Relaxed structures from a DFT study of Se on As's site at the As core of the Lomer edge dislocation in GaAs (F-43m)

They can include metastable forms and reference structures, such as a clean host or a free molecule. Learned potentials proposed many of the starting structures, and made any amorphous part.

The defect in the dipole's cell (As279Ga280Se, charge +1), relaxed in r2SCAN:
560
Lattice="19.9079 -20.1493 -2.0116 19.9108 20.1493 1.9971 0 0 16.0337" pbc="T T T"
Ga 19.947 -18.006 -0.007
As 22.04 -16.567 -0.008
As 18.066 -16.512 -0.008
Ga 20.441 -12.25 -0.008
Ga 24.431 -12.285 -0.009
Ga 16.547 -12.14 -0.006
Ga 12.628 -11.956 -0.005
As 26.511 -10.884 -0.01
As 18.532 -10.754 -0.007
As 22.453 -10.813 -0.009
As 10.615 -10.66 -0.004
As 14.642 -10.674 -0.006
Ga 8.633 -6.669 -0.003
Ga 12.597 -6.668 -0.005
Ga 16.496 -6.562 -0.006
Ga 20.364 -6.476 -0.008
Ga 24.373 -6.47 -0.01
Ga 28.466 -6.38 -0.011
Ga 32.585 -6.381 -0.012
As 10.615 -5.358 -0.004
As 6.727 -5.221 -0.003
As 14.503 -5.222 -0.005
As 18.353 -5.037 -0.007
As 22.315 -5.028 -0.009
As 26.354 -4.976 -0.011
As 34.696 -4.976 -0.012
As 30.525 -4.855 -0.012
Ga 9.399 -1.236 -0.004
Ga 11.833 -1.236 -0.004
Ga 5.556 -0.821 -0.002
Ga 15.675 -0.821 -0.007
Ga 1.546 -0.744 -0.001
Ga 19.686 -0.744 -0.008
Ga 23.717 -0.702 -0.009
Ga 37.333 -0.701 -0.013
Ga 27.797 -0.629 -0.006
Ga 33.253 -0.628 -0.008
As 19.557 -19.405 1.998
Ga 18.296 -15.098 1.998
Ga 22.259 -15.143 1.996
As 20.329 -13.674 1.996
As 24.346 -13.738 1.995
As 16.481 -13.518 1.998
Ga 18.53 -9.359 1.998
Ga 22.453 -9.367 1.995
Ga 26.499 -9.395 1.994
Ga 10.615 -9.32 2.004
Ga 14.626 -9.327 2
As 8.605 -8.012 2.001
As 12.625 -8.011 2
As 16.578 -7.932 1.998
As 20.47 -7.899 1.996
As 24.463 -7.929 1.994
As 28.511 -7.876 1.993
Ga 10.615 -4.026 2.001
Ga 6.846 -3.861 2.001
Ga 14.385 -3.861 2
Ga 18.156 -3.625 1.997
Ga 22.123 -3.598 1.995
Ga 26.211 -3.524 1.994
Ga 34.84 -3.524 1.992
Ga 30.526 -3.367 1.993
As 8.791 -2.509 2
As 12.439 -2.511 2
As 5.122 -2.213 2.003
As 16.109 -2.212 1.998
As 20.045 -2.148 1.997
As 24.053 -2.118 1.995
As 36.997 -2.118 1.99
As 28.217 -2.026 1.994
As 32.833 -2.026 1.992
Ga 8.183 1.91 2.002
Ga 13.049 1.91 1.999
Ga 4.053 2.097 2.004
Ga 17.18 2.097 1.997
Ga 21.194 2.143 1.996
Ga 25.131 2.203 1.996
Ga 35.92 2.204 1.99
Ga 28.751 2.619 1.994
Ga 32.299 2.625 1.994
As 10.616 3.107 2
As 6.238 3.467 2.002
As 14.993 3.467 1.998
As 19.101 3.583 1.997
As 23.075 3.636 1.996
As 26.779 3.943 1.994
As 34.273 3.945 1.992
Se 30.524 4.283 1.994
Ga 8.6 7.717 2.001
Ga 12.634 7.717 1.999
Ga 16.71 7.864 1.998
Ga 20.701 7.899 1.997
Ga 24.594 8.009 1.995
Ga 28.513 8.193 1.993
As 10.617 9.243 2
As 14.631 9.265 1.999
As 18.689 9.336 1.998
As 22.609 9.396 1.995
As 26.499 9.475 1.995
Ga 24.646 13.587 1.995
Ga 16.769 13.679 1.999
Ga 20.777 13.673 1.997
As 18.826 15.122 1.997
As 22.788 15.112 1.996
Ga 19.957 -18.005 4.002
As 22.047 -16.566 4
As 18.079 -16.513 4.002
Ga 24.432 -12.285 3.999
Ga 20.441 -12.25 4.001
Ga 16.547 -12.14 4.004
Ga 12.629 -11.974 4.009
As 26.511 -10.884 3.998
As 18.532 -10.754 4.002
As 22.453 -10.813 3.999
As 10.615 -10.672 4.003
As 14.638 -10.679 4
Ga 8.633 -6.67 4.007
Ga 12.598 -6.669 4.005
Ga 16.496 -6.563 4.003
Ga 20.364 -6.476 4
Ga 24.374 -6.47 3.998
Ga 28.466 -6.38 3.997
Ga 32.585 -6.381 3.996
As 10.615 -5.359 4.005
As 6.727 -5.222 4.005
As 14.504 -5.222 4.004
As 18.353 -5.037 4.001
As 22.315 -5.028 4
As 26.354 -4.976 3.998
As 34.696 -4.976 3.996
As 30.525 -4.855 3.998
Ga 9.399 -1.236 4.004
Ga 11.833 -1.237 4.005
Ga 5.555 -0.822 4.007
Ga 15.675 -0.821 4.002
Ga 1.545 -0.744 4.008
Ga 19.686 -0.744 4.001
Ga 23.717 -0.702 3.999
Ga 37.333 -0.701 3.994
Ga 27.796 -0.63 3.994
Ga 33.255 -0.629 3.992
As 7.75 0.53 4.006
As 13.481 0.53 4.003
As 3.678 0.694 4.008
As 17.553 0.695 4.001
As 21.582 0.744 4.001
As 25.616 0.818 4.002
As 35.436 0.819 3.996
As 29.285 1.338 4.01
As 31.768 1.339 4.008
Ga 10.616 4.633 4.004
Ga 6.403 4.909 4.006
Ga 14.83 4.909 4.003
Ga 18.882 5.006 4.001
Ga 22.846 5.051 4.002
Ga 26.666 5.3 4.011
Ga 34.386 5.301 4.009
As 8.581 6.213 4.005
As 12.651 6.213 4.003
As 16.794 6.411 4.002
As 20.812 6.475 4.001
As 24.66 6.631 3.999
As 28.498 6.839 3.987
As 32.554 6.84 3.985
Ga 10.617 10.746 4.004
Ga 14.643 10.754 4.003
Ga 18.689 10.781 4.002
Ga 22.612 10.79 4
Ga 26.515 10.822 4
As 16.679 12.219 4.003
As 20.672 12.25 4.001
As 24.563 12.218 3.999
As 12.631 12.273 4.004
Ga 22.986 16.524 4.001
Ga 19.019 16.552 4.002
As 21.097 18.001 4.001
Ga 30.526 5.643 4.087
As 19.56 -19.405 6.006
Ga 18.298 -15.095 6.007
Ga 22.261 -15.142 6.005
As 20.332 -13.673 6.005
As 24.348 -13.737 6.003
As 16.481 -13.518 6.008
Ga 18.53 -9.359 6.006
Ga 22.453 -9.367 6.003
Ga 26.499 -9.395 6.002
Ga 10.615 -9.327 6.01
Ga 14.625 -9.331 6.007
As 8.606 -8.016 6.009
As 12.623 -8.015 6.007
As 16.577 -7.934 6.006
As 20.47 -7.899 6.004
As 24.463 -7.929 6.003
As 28.511 -7.875 6.002
Ga 10.615 -4.027 6.009
Ga 6.846 -3.862 6.01
Ga 14.386 -3.862 6.008
Ga 18.156 -3.625 6.005
Ga 22.124 -3.597 6.003
Ga 26.213 -3.521 6.001
Ga 34.838 -3.521 5.999
Ga 30.526 -3.361 6
As 8.791 -2.51 6.008
As 12.439 -2.512 6.009
As 5.122 -2.213 6.011
As 16.109 -2.213 6.006
As 20.045 -2.148 6.005
As 24.053 -2.117 6.004
As 36.997 -2.117 5.999
As 28.218 -2.02 6.001
As 32.833 -2.02 5.999
Ga 8.185 1.91 6.01
Ga 13.047 1.91 6.007
Ga 4.057 2.097 6.012
Ga 17.175 2.098 6.005
Ga 21.184 2.144 6.006
Ga 25.116 2.202 6.009
Ga 35.936 2.203 6.003
Ga 28.778 2.679 6.015
Ga 32.274 2.679 6.014
As 10.616 3.107 6.008
As 6.241 3.468 6.01
As 14.99 3.467 6.007
As 19.094 3.584 6.006
As 23.061 3.636 6.006
As 26.76 3.93 6.01
As 34.291 3.93 6.008
As 30.526 4.26 6.018
Ga 8.6 7.717 6.009
Ga 12.633 7.717 6.008
Ga 16.71 7.864 6.006
Ga 20.701 7.899 6.005
Ga 24.594 8.009 6.006
Ga 28.512 8.175 6.007
As 10.617 9.243 6.008
As 14.63 9.265 6.007
As 18.688 9.336 6.006
As 22.609 9.396 6.003
As 26.503 9.469 6.001
Ga 24.646 13.587 6.004
Ga 16.769 13.679 6.007
Ga 20.777 13.673 6.005
As 18.826 15.122 6.006
As 22.788 15.112 6.005
Ga 19.957 -18.004 8.01
As 22.048 -16.566 8.008
As 18.08 -16.512 8.009
Ga 24.433 -12.284 8.008
Ga 20.443 -12.249 8.009
Ga 16.549 -12.138 8.011
Ga 12.632 -11.973 8.012
As 26.511 -10.884 8.007
As 18.534 -10.753 8.01
As 22.454 -10.812 8.008
As 10.615 -10.673 8.012
As 14.639 -10.678 8.011
Ga 8.633 -6.673 8.014
Ga 12.597 -6.672 8.011
Ga 16.495 -6.564 8.011
Ga 20.365 -6.476 8.008
Ga 24.375 -6.469 8.006
Ga 28.467 -6.378 8.005
Ga 32.584 -6.379 8.004
As 10.615 -5.36 8.013
As 6.728 -5.223 8.013
As 14.503 -5.224 8.012
As 18.352 -5.038 8.009
As 22.315 -5.027 8.008
As 26.355 -4.974 8.006
As 34.696 -4.974 8.004
As 30.525 -4.852 8.005
Ga 9.399 -1.237 8.012
Ga 11.833 -1.237 8.013
Ga 5.557 -0.822 8.015
Ga 15.674 -0.821 8.01
Ga 1.547 -0.744 8.016
Ga 19.685 -0.744 8.009
Ga 23.718 -0.701 8.009
Ga 37.334 -0.701 8.004
Ga 27.806 -0.624 8.007
Ga 33.246 -0.624 8.005
As 7.751 0.53 8.014
As 13.48 0.531 8.011
As 3.68 0.695 8.016
As 17.551 0.695 8.009
As 21.58 0.744 8.009
As 25.615 0.816 8.01
As 35.437 0.817 8.005
As 29.28 1.337 8.009
As 31.771 1.337 8.008
Ga 10.616 4.633 8.013
Ga 6.404 4.91 8.015
Ga 14.829 4.909 8.011
Ga 18.88 5.007 8.01
Ga 22.844 5.053 8.01
Ga 26.673 5.309 8.013
Ga 34.379 5.309 8.01
Ga 30.526 5.586 8.017
As 8.582 6.214 8.013
As 12.651 6.213 8.012
As 16.793 6.412 8.011
As 20.81 6.476 8.01
As 24.659 6.631 8.009
As 28.513 6.835 8.007
As 32.538 6.835 8.006
Ga 10.617 10.746 8.013
Ga 14.643 10.754 8.012
Ga 18.689 10.782 8.01
Ga 22.612 10.79 8.008
Ga 26.516 10.817 8.007
As 16.679 12.22 8.011
As 20.671 12.25 8.009
As 24.565 12.215 8.006
As 12.631 12.274 8.012
Ga 22.986 16.524 8.009
Ga 19.018 16.552 8.01
As 21.097 18.001 8.009
As 19.56 -19.405 10.013
Ga 18.298 -15.095 10.012
Ga 22.261 -15.142 10.012
As 20.332 -13.673 10.013
As 24.348 -13.737 10.012
As 16.481 -13.518 10.014
Ga 18.53 -9.359 10.014
Ga 22.454 -9.366 10.012
Ga 26.5 -9.394 10.011
Ga 10.615 -9.327 10.015
Ga 14.625 -9.331 10.015
As 8.606 -8.016 10.018
As 12.624 -8.015 10.016
As 16.577 -7.934 10.016
As 20.47 -7.899 10.013
As 24.464 -7.928 10.011
As 28.511 -7.874 10.01
Ga 10.615 -4.027 10.016
Ga 6.846 -3.862 10.017
Ga 14.385 -3.862 10.015
Ga 18.156 -3.625 10.013
Ga 22.124 -3.597 10.012
Ga 26.214 -3.521 10.011
Ga 34.837 -3.521 10.009
Ga 30.526 -3.361 10.01
As 8.791 -2.51 10.016
As 12.44 -2.512 10.017
As 5.122 -2.213 10.019
As 16.108 -2.213 10.014
As 20.044 -2.148 10.013
As 24.053 -2.119 10.012
As 36.997 -2.118 10.007
As 28.218 -2.023 10.011
As 32.833 -2.023 10.009
Ga 8.185 1.91 10.019
Ga 13.047 1.91 10.015
Ga 4.058 2.098 10.02
Ga 17.174 2.098 10.014
Ga 21.183 2.145 10.013
Ga 25.118 2.206 10.013
Ga 35.934 2.207 10.007
Ga 28.787 2.68 10.011
Ga 32.265 2.68 10.01
As 10.616 3.107 10.017
As 6.242 3.468 10.019
As 14.99 3.467 10.015
As 19.093 3.584 10.014
As 23.061 3.636 10.013
As 26.765 3.929 10.011
As 34.287 3.93 10.009
As 30.526 4.271 10.011
Ga 8.601 7.718 10.018
Ga 12.633 7.717 10.016
Ga 16.709 7.865 10.015
Ga 20.7 7.9 10.013
Ga 24.592 8.01 10.012
Ga 28.51 8.176 10.011
As 10.617 9.243 10.017
As 14.63 9.265 10.016
As 18.687 9.337 10.015
As 22.607 9.396 10.012
As 26.501 9.47 10.011
Ga 24.647 13.585 10.011
Ga 16.768 13.68 10.015
Ga 20.777 13.673 10.014
As 18.826 15.122 10.014
As 22.789 15.111 10.013
Ga 19.957 -18.005 12.017
As 22.047 -16.566 12.016
As 18.079 -16.513 12.016
Ga 24.432 -12.284 12.016
Ga 20.441 -12.25 12.017
Ga 16.548 -12.14 12.017
Ga 12.63 -11.973 12.014
As 26.511 -10.884 12.015
As 18.533 -10.754 12.019
As 22.453 -10.812 12.016
As 10.615 -10.672 12.022
As 14.638 -10.679 12.022
Ga 8.633 -6.67 12.02
Ga 12.597 -6.669 12.018
Ga 16.496 -6.563 12.019
Ga 20.365 -6.475 12.017
Ga 24.375 -6.469 12.016
Ga 28.467 -6.378 12.015
Ga 32.584 -6.378 12.014
As 10.615 -5.359 12.021
As 6.727 -5.222 12.022
As 14.504 -5.222 12.02
As 18.353 -5.037 12.018
As 22.316 -5.027 12.017
As 26.355 -4.974 12.016
As 34.695 -4.974 12.014
As 30.525 -4.852 12.015
Ga 9.399 -1.236 12.021
Ga 11.833 -1.237 12.021
Ga 5.556 -0.822 12.023
Ga 15.674 -0.821 12.018
Ga 1.547 -0.744 12.024
Ga 19.685 -0.744 12.017
Ga 23.718 -0.701 12.015
Ga 37.333 -0.7 12.011
Ga 27.806 -0.624 12.015
Ga 33.245 -0.624 12.013
As 7.751 0.53 12.023
As 13.48 0.531 12.019
As 3.68 0.695 12.024
As 17.551 0.695 12.017
As 21.58 0.744 12.016
As 25.615 0.816 12.015
As 35.437 0.817 12.009
As 29.28 1.337 12.013
As 31.771 1.337 12.012
Ga 10.616 4.633 12.021
Ga 6.404 4.91 12.023
Ga 14.829 4.909 12.02
Ga 18.88 5.007 12.018
Ga 22.844 5.053 12.016
Ga 26.673 5.309 12.009
Ga 34.38 5.309 12.007
Ga 30.526 5.586 12.004
As 8.582 6.214 12.022
As 12.651 6.213 12.021
As 16.793 6.412 12.019
As 20.81 6.476 12.018
As 24.66 6.631 12.015
As 28.513 6.835 12.014
As 32.538 6.835 12.012
Ga 10.617 10.747 12.021
Ga 14.643 10.755 12.02
Ga 18.688 10.782 12.019
Ga 22.612 10.79 12.017
Ga 26.516 10.817 12.016
As 16.678 12.221 12.02
As 24.565 12.216 12.017
As 12.631 12.275 12.021
As 20.671 12.25 12.018
Ga 22.986 16.524 12.017
Ga 19.018 16.552 12.019
As 21.097 18.001 12.017
As 19.557 -19.405 14.021
Ga 18.296 -15.098 14.02
Ga 22.259 -15.143 14.021
As 20.329 -13.674 14.021
As 24.346 -13.738 14.02
As 16.481 -13.518 14.023
Ga 18.53 -9.359 14.023
Ga 22.453 -9.367 14.02
Ga 26.499 -9.395 14.019
Ga 10.615 -9.319 14.021
Ga 14.626 -9.327 14.022
As 8.605 -8.012 14.026
As 12.625 -8.011 14.024
As 16.578 -7.932 14.023
As 20.47 -7.899 14.021
As 24.463 -7.929 14.02
As 28.511 -7.875 14.018
Ga 10.615 -4.026 14.025
Ga 6.846 -3.861 14.026
Ga 14.385 -3.861 14.024
Ga 18.156 -3.625 14.022
Ga 22.124 -3.597 14.021
Ga 26.213 -3.521 14.02
Ga 34.838 -3.521 14.019
Ga 30.526 -3.361 14.02
As 8.791 -2.509 14.025
As 12.439 -2.511 14.026
As 5.122 -2.213 14.028
As 16.109 -2.212 14.023
As 20.045 -2.148 14.022
As 24.053 -2.117 14.021
As 36.997 -2.117 14.016
As 28.218 -2.02 14.021
As 32.832 -2.02 14.019
Ga 8.184 1.91 14.027
Ga 13.047 1.91 14.023
Ga 4.057 2.097 14.028
Ga 17.175 2.098 14.021
Ga 21.184 2.144 14.02
Ga 25.116 2.202 14.016
Ga 35.936 2.203 14.011
Ga 28.777 2.678 14.007
Ga 32.273 2.68 14.005
As 10.616 3.107 14.025
As 6.241 3.468 14.027
As 14.99 3.467 14.024
As 19.094 3.584 14.022
As 23.061 3.636 14.02
As 26.76 3.929 14.012
As 34.291 3.93 14.009
As 30.524 4.26 14.004
Ga 8.6 7.718 14.026
Ga 12.633 7.717 14.025
Ga 16.71 7.865 14.023
Ga 20.701 7.899 14.021
Ga 24.594 8.009 14.018
Ga 28.512 8.174 14.014
As 10.617 9.243 14.025
As 14.63 9.265 14.024
As 18.688 9.336 14.023
As 22.609 9.396 14.021
As 26.504 9.469 14.022
Ga 24.646 13.587 14.019
Ga 16.768 13.68 14.024
Ga 20.777 13.674 14.023
As 18.826 15.122 14.023
As 22.788 15.112 14.021
Ga 30.528 5.642 15.936
As 7.75 0.53 16.031
As 13.48 0.531 16.028
As 3.678 0.695 16.033
As 17.553 0.695 16.026
As 21.582 0.744 16.024
As 25.616 0.818 16.024
As 35.436 0.819 16.018
As 29.285 1.338 16.012
As 31.768 1.341 16.012
Ga 10.616 4.633 16.03
Ga 6.403 4.909 16.031
Ga 14.83 4.909 16.028
Ga 18.882 5.006 16.026
Ga 22.846 5.051 16.024
Ga 26.666 5.3 16.011
Ga 34.386 5.301 16.008
As 8.581 6.214 16.03
As 12.651 6.213 16.029
As 16.794 6.411 16.028
As 20.812 6.475 16.026
As 24.661 6.631 16.024
As 28.498 6.838 16.034
As 32.555 6.841 16.032
Ga 10.617 10.746 16.03
Ga 14.643 10.754 16.029
Ga 18.689 10.782 16.027
Ga 22.612 10.79 16.025
Ga 26.515 10.821 16.022
As 16.679 12.22 16.028
As 20.672 12.25 16.026
As 24.564 12.218 16.024
As 12.631 12.274 16.029
Ga 22.986 16.524 16.026
Ga 19.018 16.553 16.027
As 21.097 18.001 16.026
